Simulation summary

Mg1 N3 Nb2 in P63/mmc was studied in DFT-r2SCAN, where its bulk modulus equals 258 GPa. Within r2SCAN+rVV10, As2SeS2 in Pmn21 is found to have a bulk modulus of 19 GPa. Within DFT-r2SCAN, C2 Lu1 Ni1 in Cm is found to have a bulk modulus of 176 GPa. Within r2SCAN+rVV10, Cu2HgSiTe3Se in Cm is found to have a bulk modulus of 59 GPa.